Computed values

DFT (PBEsol) run on a single Co adatom on one layer of pseudomorphic Co on Cu(100) (remark: the same calculation in r2SCAN+rVV10 missed its lab check on metal adatoms; the added element's arrangement is assumed) finished: E_ads (vs. isolated atom, negative = bound) = -5.472 eV
DFT (PBEsol) run on single Ir adatom on Ru(0001) with both in-plane lattice constants reduced by 1.5% (remark: the same calculation in r2SCAN+rVV10 missed its lab check on metal adatoms) finished: E_ads (vs. isolated atom, negative = bound) = -6.725 eV